DFT results

optB88-vdW on rev-vdW-DF2 geometries predicts that an ordered monolayer of the carboxylic acid C8H8O2 (R-COOH → RCOO* + H*, R = benzyl, H* on a surface anion) on rutile TiO2, clean (110) surface (3.49 molecules/nm², 2 per cell) (remark: not checked against measurements; sensitive to the slab's thickness) has an energy of reaction per attached molecule starting from the unfunctionalised substrate and the gas (negative if downhill) of -2.30 eV.
BEEF-vdW on rev-vdW-DF2 geometries predicts that an ordered monolayer of the phosphonic acid C11H23O3P (R-PO(OH)2 → RPO3H* + H*, R = undec-10-enyl, H* on a surface anion) on rutile SnO2, clean (110) surface (3.11 molecules/nm², 2 per cell) (remark: not checked against measurements; sensitive to the slab's thickness; a proton has passed between the heads, so the equation gives their average form) has an energy of reaction per attached molecule starting from the unfunctionalised substrate and the gas (negative if downhill) of -3.40 eV.
rev-vdW-DF2 predicts that an ordered monolayer of the alcohol C8H18O (R-OH → RO* + ½ H2, R = octyl) on bare Ag(111) (4.63 molecules per nm², 1 per cell) (remark: not checked against measurements) has an energy of reaction per attached molecule starting from the unfunctionalised substrate and the gas (negative if downhill) of -0.37 eV, an area-normalized reaction energy with respect to the uncoated substrate and the vapor (negative values favorable) of -1.7 eV/nm² and a work function Φ of the uncoated substrate of 4.77 eV.
rev-vdW-DF2 predicts that an ordered monolayer of the carboxylic acid C9H18O2 (R-COOH → RCOO* + ½ H2, R = octyl) on pristine (111) facet of Ir (3.93 molecules/nm², 1 per cell) (remark: not checked against measurements; a thicker slab probably binds a little more strongly) has an energy of reaction per attached molecule starting from the unfunctionalised substrate and the gas (negative if downhill) of -1.36 eV and an area-normalized reaction energy with respect to the uncoated substrate and the vapor (negative values favorable) of -5.3 eV/nm².
rev-vdW-DF2 predicts that an ordered monolayer of the carboxylic acid C12H25NO2 (R-COOH → RCOO* + ½ H2, R = 11-aminoundecyl) on pristine (111) facet of Pt (5 molecules/nm², 1 per cell) (remark: not checked against measurements) has an energy of reaction per attached molecule starting from the unfunctionalised substrate and the gas (negative if downhill) of -1.18 eV, an area-normalized reaction energy with respect to the uncoated substrate and the vapor (negative values favorable) of -5.9 eV/nm² and a work function Φ of the uncoated substrate of 5.98 eV.
BEEF-vdW on rev-vdW-DF2 geometries predicts that an ordered monolayer of the phosphonic acid C12H24F3O3P (R-PO(OH)2 → RPO3H* + H*, R = 12,12,12-trifluorododecyl, H* on a surface anion) on clean GaN(10-10) (3.04 molecules/nm², 1 per cell) (remark: not checked against measurements; protons moved, so the layer isn't quite the equation's product) has an energy of reaction per attached molecule starting from the unfunctionalised substrate and the gas (negative if downhill) of -5.69 eV.